First-principles data

amorphous Ti53Ta37Al10 oxide
functional: r2SCAN+rVV10
remark: a learned potential made the glass
dens.: 5.477 g/cm3
Young's modulus: 100 GPa
average cation coordination number: 5.46
avg. bond length: 1.926 Å
formation energy per atom: -3.16 eV per atom

(Nb₂O₅)₀.₁₅₆(TeO₂)₀.₈₄₄ glass
functional: r2SCAN+rVV10
remark: a learned potential made the glass
dens.: 5.319 g/cm3
Young's modulus: 56.0 GPa
average cation coordination number: 4.47
avg. bond length: 1.964 Å
formation energy per atom: -1.62 eV per atom

amorphous Si61Al39 oxynitride with 26% N
functional: r2SCAN+rVV10
remark: a learned potential made the glass
dens.: 2.816 g/cm3
Young's modulus: 143 GPa
average cation coordination number: 4.19
avg. bond length: 1.740 Å
formation energy per atom: -2.47 eV per atom

(HfO₂)₀.₇₆₇(MgO)₀.₁₉₇(Al₂O₃)₀.₀₃₆ glass
functional: r2SCAN+rVV10
remark: a learned potential made the glass
dens.: 8.412 g/cm3
Young's modulus: 156 GPa
average cation coordination number: 6.01
avg. bond length: 2.083 Å
formation energy per atom: -3.59 eV per atom

glassy Co₇₀B₂₁C₉ (at.%)
functional: r2SCAN
remark: a learned potential made the glass
dens.: 8.086 g/cm3
CN_avg: 11.6
avg. bond length: 2.340 Å
formation energy per atom: 0.108 eV per atom

Ge₃₃Se₂₇S₄₀ glass (at.%)
functional: r2SCAN+rVV10
remark: a learned potential made the glass
dens.: 3.273 g/cm3
Young's modulus: 16.3 GPa
CN_avg: 2.65
avg. bond length: 2.293 Å
formation energy per atom: -0.247 eV per atom

glassy Fe₆₄Ni₁₈Ta₈B₁₀ (at.%)
functional: r2SCAN
remark: a learned potential made the glass
dens.: 8.867 g/cm3
CN_avg: 12.3
avg. bond length: 2.545 Å
formation energy per atom: 0.0590 eV per atom

(Al₂O₃)₀.₇₁(Nb₂O₅)₀.₂₉ glass
functional: r2SCAN+rVV10
remark: a learned potential made the glass
dens.: 3.836 g/cm3
Young's modulus: 141 GPa
average cation coordination number: 5.02
avg. bond length: 1.877 Å
formation energy per atom: -3.08 eV per atom

amorphous Sb29Ge20Si20Te31
functional: r2SCAN+rVV10
remark: a learned potential made the glass
dens.: 5.150 g/cm3
Young's modulus: 34.5 GPa
CN_avg: 3.17
avg. bond length: 2.650 Å
formation energy per atom: 0.101 eV per atom

Hf₀.₆₂Si₀.₁₉Mg₀.₁₃Al₀.₀₆O₁.₂₃N₀.₄₁ glass
functional: r2SCAN+rVV10
remark: a learned potential made the glass
dens.: 7.495 g/cm3
Young's modulus: 149 GPa
average cation coordination number: 5.37
avg. bond length: 2.036 Å
formation energy per atom: -2.93 eV per atom

(La₂O₃)₀.₅₈₇(TiO₂)₀.₄₁₃ glass
functional: r2SCAN+rVV10
remark: a learned potential made the glass
dens.: 5.803 g/cm3
Young's modulus: 89.2 GPa
average cation coordination number: 6.51
avg. bond length: 2.369 Å
formation energy per atom: -3.66 eV per atom

Ge₄₂Te₂₇Se₃₁ glass (at.%)
functional: r2SCAN+rVV10
remark: a learned potential made the glass
dens.: 5.006 g/cm3
Young's modulus: 23.8 GPa
CN_avg: 2.85
avg. bond length: 2.554 Å
formation energy per atom: -0.0621 eV per atom

amorphous Zn52Sn48 oxide
functional: r2SCAN+rVV10
remark: a learned potential made the glass
dens.: 6.224 g/cm3
Young's modulus: 119 GPa
average cation coordination number: 5.12
avg. bond length: 2.038 Å
formation energy per atom: -1.69 eV per atom

glassy Ga0.81Zn0.19O1.405
functional: r2SCAN+rVV10
remark: a learned potential made the glass
dens.: 5.197 g/cm3
Young's modulus: 105 GPa
average cation coordination number: 4.46
avg. bond length: 1.907 Å
formation energy per atom: -1.93 eV per atom

(In₂O₃)₀.₆₃₉(HfO₂)₀.₂₃₅(Ga₂O₃)₀.₀₄₂(SiO₂)₀.₀₈₄ glass
functional: r2SCAN+rVV10
remark: a learned potential made the glass
dens.: 6.987 g/cm3
Young's modulus: 112 GPa
average cation coordination number: 5.59
avg. bond length: 2.126 Å
formation energy per atom: -2.16 eV per atom

Al₀.₇₇La₀.₂₃O₁.₀₂N₀.₃₂ glass
functional: r2SCAN+rVV10
remark: a learned potential made the glass
dens.: 4.063 g/cm3
Young's modulus: 125 GPa
average cation coordination number: 4.75
avg. bond length: 2.051 Å
formation energy per atom: -2.85 eV per atom

amorphous Al37La37Hf26 oxynitride with 16% N
functional: r2SCAN+rVV10
remark: a learned potential made the glass
dens.: 6.187 g/cm3
Young's modulus: 108 GPa
average cation coordination number: 5.54
avg. bond length: 2.199 Å
formation energy per atom: -3.21 eV per atom

amorphous Sb20S80
functional: r2SCAN+rVV10
remark: a learned potential made the glass
dens.: 3.058 g/cm3
Young's modulus: 14.7 GPa
avg. bond length: 2.308 Å
formation energy per atom: -0.0333 eV per atom

Ge₁₂Sb₁₉Te₂₈Se₄₁ glass (at.%)
functional: r2SCAN+rVV10
remark: a learned potential made the glass
dens.: 5.098 g/cm3
Young's modulus: 17.4 GPa
CN_avg: 2.51
avg. bond length: 2.612 Å
formation energy per atom: -0.103 eV per atom

(ZnO)₀.₆₄₇(Al₂O₃)₀.₁₃₅(SnO₂)₀.₁₇₆(Ga₂O₃)₀.₀₄₁ glass
functional: r2SCAN+rVV10
remark: a learned potential made the glass
dens.: 5.199 g/cm3
Young's modulus: 112 GPa
average cation coordination number: 4.57
avg. bond length: 1.957 Å
formation energy per atom: -2.04 eV per atom

Si₀.₈₃Mg₀.₁₇O₁.₆₇N₀.₁₁ glass
functional: r2SCAN+rVV10
remark: a learned potential made the glass
dens.: 2.440 g/cm3
Young's modulus: 82.8 GPa
average cation coordination number: 4.09
avg. bond length: 1.704 Å
formation energy per atom: -2.82 eV per atom

Sb₅₂Se₄₈ glass (at.%)
functional: r2SCAN+rVV10
remark: a learned potential made the glass
dens.: 5.467 g/cm3
Young's modulus: 22.9 GPa
CN_avg: 2.63
formation energy per atom: -0.114 eV per atom

Ge₁₄Sb₃₆Te₅₀ glass (at.%)
functional: r2SCAN+rVV10
remark: a learned potential made the glass
dens.: 5.787 g/cm3
Young's modulus: 23.4 GPa
CN_avg: 2.79
avg. bond length: 2.834 Å
formation energy per atom: 0.0356 eV per atom

glassy Fe₇₇B₂₃ (at.%)
functional: r2SCAN
remark: a learned potential made the glass
dens.: 7.304 g/cm3
CN_avg: 12.2
avg. bond length: 2.452 Å
formation energy per atom: 0.0160 eV per atom